DFT results

ordered Ga0.2Al0.8N (R3m); r2SCAN meta-GGA (remark: doubtful: the differences between the cells may be largely numerical noise or rounding); lowest zone-center optical phonon frequency (negative if imaginary): 106.4 cm⁻¹
AsBa2O6Sb (Fm-3m); DFT-LDA; electron band mass: 0.25 m0
K3MoNaO8W (P3m1); SOGGA; cell volume per atom: 17 Å^3/atom
BrNSrZn (R-3m); HSE06 hybrid DFT; calculated E_gap: 2.4 eV
Al4CoCu (R-3m); MS0; calculated E_gap: 0.0 eV
V2Au (C2/m), -2.4% uniaxial strain along [001]; optB86b-vdW; DOS within ~0.2 eV of EF: 1.028 states/eV per atom
BaCaSSe3Sr2 (Pm); PET-OMat-S (machine-learned potential); bulk modulus: 42 GPa
ordered PbGe0.5Sn0.5 (P3m1), -1.6% isotropic strain within the (0001) plane; DFT (PBEsol) (remark: without LO-TO splitting); highest optical phonon frequency at Γ: 181 cm⁻¹
BaK2S2 (I4/mmm); DFT (PBEsol) (remark: doubtful: the cell is unstable against strain in DFT); second-order elastic constant C11: 58.38 GPa; second-order elastic constant C12: 11.96 GPa; second-order elastic constant C13: 11.41 GPa; second-order elastic constant C33: 81.61 GPa; second-order elastic constant C44: -15.44 GPa
BeS2Zn (P3m1); DFT (PBEsol); static dielectric constant: 8
B2Al2NAs3 (C2); MS1; cell volume per atom: 15 Å^3/atom
BaHMgP (P63mc), -2% isotropic strain within the (0001) plane; HSE06 hybrid DFT (remark: without LO-TO splitting); highest optical phonon frequency at Γ: 1191 cm⁻¹
HfNi2Pt (P4/mmm); r2SCAN meta-GGA; formation energy from the elements: -0.7 eV atom⁻¹
Si7C (Pmm2), +2.4% uniaxial strain along [010]; Tersoff (force field); E_strained − E_unstrained: 5.036 meV atom⁻¹; applied uniaxial stress (σ > 0 for tension): 3.982 GPa
Lu2O2Te (P-3m1), constrained to the Lu2O2Se lattice; DFT (PBEsol) (remark: without LO-TO splitting); highest optical phonon frequency at Γ: 516 cm⁻¹
Ga3Sb3Se2Te4 (P-1); r2SCAN meta-GGA; cell volume per atom: 28 Å^3/atom